Computed values

[HSE] Pd7Au (space group Fm-3m, No. 225): DOS near EF (about ±0.4 eV) = 1.132 states/eV per atom
[HSE] vanadium diselenide (VSe2), freestanding sheet: theoretical widest DOS gap near the Fermi level EF = 1.175 eV, theoretical energy of the lowest unoccupied state relative to the highest occupied state = 1.175 eV, maximum site-projected spin moment = 1.248 μ_B
[HSE] tungsten dinitride (WN2) (space group Fm-3m, No. 225): theoretical bandgap = 0.0 eV
[HSE] LiBa2Sr2B3N6 (space group Fmmm, No. 69): theoretical bandgap = 3.3 eV
[HSE] LaCu2P2, film with its surfaces parallel to the (10-11) planes, ≈12-Å-thick layer, indices in the ordered crystal's lattice basis: DOS near EF (about ±0.2 eV) = 0.483 states/eV per atom
[r²SCAN] stannite-type CZTS, Ru_{Sn}, sublattice concentration 1/4: ΔE_sub = 1.1 eV
[PBEsol+DMFT] NaBa3Ru2O9 (space group P-3m1, No. 164), Na_{i}^{0}, 30 atoms per supercell: max. long-lived d moment (PM state) = 1.892 μ_B, max. d-shell μ_inst = 2.371 μ_B
[GGA-PBEsol] Cs2WO2F4 (space group C2/m), N substituting for O, 1 in 8: theoretical energy of the lowest unoccupied state relative to the highest occupied state = 0.877 eV
[PET-MAD-S 1.6 (machine-learned potential)] L21 ScPt2In (110), 9.2 Å thick film: surface energy = 1.0 J m⁻²
[r²SCAN] ZrNb3C3 (space group R3m, No. 160), V_{Nb}^{0} (site 3 of 3), 28 atoms per supercell: DOS near EF (about ±0.4 eV) = 0.492 states/eV per atom
[r2SCAN+D3(BJ)] ZrTiVSe6 (space group Cm, No. 8): volumetric mass density = 5.279 g cm⁻³, mean nearest-neighbor separation = 2.550 Å, lattice parameter a = 16.16 Å, unit cell dimension b = 3.577 Å, lattice parameter c = 7.572 Å, interaxial angle β in the conventional cell = 107.4 degrees
[r²SCAN] L10 NiFe (space group P4/mmm, No. 123), Ge_{Ni}, doped with 6.25% germanium: DOS near EF (about ±0.4 eV) = 0.588 states/eV per atom, spin polarization around the Fermi energy = -51.26 %, total spin magnetic moment of the cell = 54.84 μ_B, maximum site-projected spin moment = 2.945 μ_B